We ran HSE06 on a neutral vacancy on the P sublattice (9-fold site) in Ru₆CaP₄ (space group P6̄m2, No. 187) (33-atom cell) and found that its DOS within ~0.4 eV of E_F is 0.477 states/eV per atom. We ran PBEsol on In₇Pt₂Ca (space group I4/mmm, No. 139) and found that its DOS within ~0.4 eV of E_F is 0.358 states/eV per atom. When Hf incorporated on the Au sublattice in Au₄Ti (space group I4/m, No. 87) (4.17% Hf) is calculated with HISS, the DOS within ~0.4 eV of E_F is 0.335 states/eV per atom. When WFr₂OCl₅ (space group I4mm, No. 107) is calculated with LDA, the DOS within ~0.4 eV of E_F is 0.294 states/eV per atom. When Mg incorporated on the Zn sublattice (9-fold site) in Al₇Zn₄Y₃ (space group C2/m, No. 12) (1 in 12) is calculated with r²SCAN+SOC, the DOS within ~0.4 eV of E_F is 0.337 states/eV per atom. We ran rMGGAC on a neutral vacancy on the As sublattice (next to 3 Ir and 6 Zr) in IrZrAs (space group P31m, No. 157) (27-atom cell) and found that its DOS within ~0.4 eV of E_F is 0.525 states/eV per atom. When Ni₂Zr₃Si₄ (space group C2/m, No. 12) is calculated with HSE06, the DOS within ~0.4 eV of E_F is 0.283 states/eV per atom. When I substituting for Te in Y4GeBi2Te (space group P2/m) (1 in 4) is calculated with r²SCAN+D3(BJ)-ATM+SOC, the DOS within ~0.4 eV of E_F is 0.214 states/eV per atom.